BiVF<sub>6</sub> in R-3, no. 148; RPA@PBEsol (remark: doubtful: it includes the strain energy of another functional's geometry); ΔH<sub>f</sub>: -2.67 eV atom⁻¹